Computed values

Crystal & Case & Functional & Length of the shorter of the two newly formed C–O bonds in the product [Å] & r(C-O) of the longer of the two newly formed bonds in the final state [Å] \\
\hline
α-cristobalite SiO2(101) with 4.9 Q3 silanols (single Si-OH) per nm² & reaction O-Fe(C5H5)* + O3 → O-Fe(C5H5O3)* (oxidant's insertion; following O-H* + FeCp2 → O-Fe(C5H5)* + CpH; the grafted Fe is bonded to one O and one OH of the surface), 1.63 nm² slab cell & r2SCAN+rVV10 & 1.44 & 1.45 \\